First-principles data

compound & space group & method & result \\
\hline
Ba2PPt6Sb & C2/m, No. 12 & r²SCAN & imaginary dielectric function ε_2 (interband only) at 3 eV 10; imaginary dielectric function ε_2 (interband only) at 5 eV 5.3 \\
AgAu3In4Sr2 & P-4m2, No. 115 & r²SCAN & imaginary dielectric function ε_2 (interband only) at 3 eV 5.6; imaginary dielectric function ε_2 (interband only) at 5 eV 5.0 \\
PtAu6In & Amm2 & r²SCAN & imaginary dielectric function ε_2 (interband only) at 3 eV 8.3; imaginary dielectric function ε_2 (interband only) at 5 eV 5.5 \\
Ge3MgPRh6 & P-6m2, No. 187 & r²SCAN & imaginary dielectric function ε_2 (interband only) at 0.5 eV 50; imaginary dielectric function ε_2 (interband only) at 0.75 eV 35; imaginary dielectric function ε_2 (interband only) at 1 eV 26; imaginary dielectric function ε_2 (interband only) at 1.25 eV 30; imaginary dielectric function ε_2 (interband only) at 1.5 eV 23; imaginary dielectric function ε_2 (interband only) at 2 eV 20 \\
Au2Sb & C2/m, No. 12 & r²SCAN & imaginary dielectric function ε_2 (interband only) at 3 eV 10; imaginary dielectric function ε_2 (interband only) at 5 eV 5.7 \\
TiNbMn2 & P4/mmm & r²SCAN & imaginary dielectric function ε_2 (interband only) at 3 eV 31; imaginary dielectric function ε_2 (interband only) at 5 eV 14 \\
HgPbYb & P63/mmc, No. 194 & r²SCAN & imaginary dielectric function ε_2 (interband only) at 3 eV 13; imaginary dielectric function ε_2 (interband only) at 5 eV 4.5 \\
Sc5Pd2 & Cccm & r²SCAN & imaginary dielectric function ε_2 (interband only) at 3 eV 8.8; imaginary dielectric function ε_2 (interband only) at 5 eV 8.7 \\
Au3Ga2Mg2 & C2/m, No. 12 & r²SCAN & imaginary dielectric function ε_2 (interband only) at 3 eV 15; imaginary dielectric function ε_2 (interband only) at 5 eV 4.0 \\
BaPdSn4 & Cmcm, No. 63 & r²SCAN & imaginary dielectric function ε_2 (interband only) at 0.5 eV 98; imaginary dielectric function ε_2 (interband only) at 0.75 eV 65; imaginary dielectric function ε_2 (interband only) at 1 eV 43; imaginary dielectric function ε_2 (interband only) at 1.25 eV 35; imaginary dielectric function ε_2 (interband only) at 1.5 eV 32; imaginary dielectric function ε_2 (interband only) at 2 eV 18 \\
CuGaGeZr & P4/nmm, No. 129 & r²SCAN & imaginary dielectric function ε_2 (interband only) at 0.5 eV 53; imaginary dielectric function ε_2 (interband only) at 0.75 eV 47; imaginary dielectric function ε_2 (interband only) at 1 eV 22; imaginary dielectric function ε_2 (interband only) at 1.25 eV 19; imaginary dielectric function ε_2 (interband only) at 1.5 eV 18; imaginary dielectric function ε_2 (interband only) at 2 eV 13 \\
As4Ca2HfZr & P2/m, No. 10 & r²SCAN & imaginary dielectric function ε_2 (interband only) at 0.5 eV 2.1; imaginary dielectric function ε_2 (interband only) at 0.75 eV 0.61; imaginary dielectric function ε_2 (interband only) at 1 eV 4.7; imaginary dielectric function ε_2 (interband only) at 1.25 eV 21; imaginary dielectric function ε_2 (interband only) at 1.5 eV 21; imaginary dielectric function ε_2 (interband only) at 2 eV 16 \\